bare TiSi2(001) (C54 phase) vs OH-terminated amorphous HfO2 (6.7 groups/nm²), initial uptake of tetrakis(tert-butoxo)hafnium with no inhibitor, precursor at 10 Pa; transition-state theory on r2SCAN+rVV10 (no better than guessing on published processes) (remark: this method missed its lab check on sticking probabilities; first steps on ideal surfaces, not a film's selectivity; one patch of a glass that a learned potential made; the slab has a lower form; this approach missed its lab check on selectivity; uptake on TiSi2(001) may be too high); log10 of the uptake rate on TiSi2(001) over that on HfO2 (150 °C) 0.0; log10 of the uptake rate on TiSi2(001) over that on HfO2 (250 °C) 0.0; log10 of the uptake rate on TiSi2(001) over that on HfO2 (350 °C) 0.0